We ran RPBE//rev-vdW-DF2 on NbI5 adsorbed on the Si-terminated NbSi2(10-12) surface pre-covered by 5.2 I nm⁻² (A = 1.53 nm²) (remark: a rough estimate, and no saddle; the path's top lies elsewhere) and found that its energy to press the molecule through the layer, relative to the gas is 3.87 eV. We ran RPBE//rev-vdW-DF2 on Al(N(CH3)2)3 adsorbed on Al-terminated θ-CuAl2(001) precovered with 8.2 Cl per nm² (A = 1.83 nm²) (remark: a rough estimate, and no saddle; the path's top lies elsewhere) and found that its energy to press the molecule through the layer, relative to the gas is 4.09 eV. We ran optB88-vdW//rev-vdW-DF2 on Mo(N(CH3)2)4 adsorbed on Mo(321) precovered with 3.0 N(CH3)2 per nm² (1.67 nm² cell) (remark: a rough estimate, and no saddle) and found that its energy to press the molecule through the layer, relative to the gas is 0.91 eV.